Computed values

SrMg₂InSn (space group No. 42) / PBEsol / cell volume per atom: 27.3 A^3/atom
Ac₃LuO₆ (space group No. 8) / HSE06 / ΔHf: -3.41 eV atom⁻¹
Mo₂WAl (space group No. 123) / r2SCAN / ρ_calc: 10.78 g/cm3 / mean nearest-neighbor separation: 2.720 Å / unit cell dimension a: 3.275 Å / unit cell dimension c: 5.784 Å / average Mo-site bond length (14 nearest neighbors): 2.909 Å
Mn₂FeZn (space group No. 216) / r2SCAN / lowest ω_opt(Γ) (< 0 if imaginary): 153.8 cm⁻¹
Nb₃CrC₄ (space group No. 221), biaxial ε∥ = +2%, (001) plane / LDA (VWN) / density of electronic states g(E) within roughly 0.2 eV on either side of the Fermi level: 0.409 states/eV per atom / spin polarization ratio near the Fermi energy: 8.13 % / largest on-site spin moment: 1.944 μ_B
TaWSe₃Te (space group No. 156), biaxial ε∥ = +3%, (0001) plane / r2SCAN+rVV10 (remark: without LO-TO splitting) / highest Γ-point phonon frequency: 280 cm⁻¹
In₃N₂P (space group No. 156), +1% uniaxial deformation along [112̄0] / PBEsol / lowest ω_opt(Γ) (< 0 if imaginary): 33.76 cm⁻¹
Heusler MgNi₂Sb / r2SCAN (remark: without LO-TO splitting) / highest Γ-point phonon frequency: 282 cm⁻¹
Au2CuAl (space group P4/mmm) / PBEsol / density of electronic states g(E) within roughly 0.2 eV on either side of the Fermi level: 0.268 states/eV per atom / average Fermi velocity: 10.94 10⁵ m/s / G_VRH: 29.84 GPa / E_VRH: 84.22 GPa / elastic constant C11: 231.7 GPa / elastic constant C12: 88.77 GPa
MgAu2Al (space group P4/mmm) / MACE-MPA-0 (machine-learned potential) / lowest ω_opt(Γ) (< 0 if imaginary): 36.13 cm⁻¹
CaLa₂Mg (space group No. 99) / HISS / calculated energy gap: 0.00 eV
WO2Cl2 (space group Pmc21) / r2SCAN+rVV10 / ΔHf: -1.80 eV atom⁻¹ [measured: WO2Cl2 (phase not stated): formation enthalpy = -186.5 kcal/mol (298 K)]
Hf₂S (dihafnium sulfide) (space group No. 194), biaxial ε∥ = -0.75%, (0001) plane / r2SCAN / lowest ω_opt(Γ) (< 0 if imaginary): 78.36 cm⁻¹
Pb₃HgSTe₃ (space group No. 160) / PBEsol / ΔHf: -0.31 eV atom⁻¹
Cr5S4 (space group I4/m), on the lattice of V5S4 / r2SCAN+rVV10 (remark: doubtful) / density of electronic states g(E) within roughly 0.2 eV on either side of the Fermi level: 0.720 states/eV per atom / spin polarization ratio near the Fermi energy: 3.72 % / largest on-site spin moment: 2.635 μ_B
CuNiCo4 (space group F-43m), on the lattice of TiNiCo4 / r2SCAN / lowest ω_opt(Γ) (< 0 if imaginary): 38.91 cm⁻¹